DFT results

DFT (PBE) predicts that a neutral vacancy on the Si sublattice in alpha-zirconium monosilicide (space group #62) (simulation box of 32 atoms) has an electronic DOS in a window of about ±0.4 eV centered on the Fermi energy of 0.440 states/eV per atom. DFT (PBEsol) gives a Ni-for-Pt substitution in Pt$_2$Al$_3$ (space group #164) (substitution level 1/12) a cell length a of 4.186 Å, a lattice constant c of 5.169 Å, an average distance from the dopant site to its 11 nearest neighbors of 2.631 Å and a volumetric strain based on volume per atom of -1.103 %.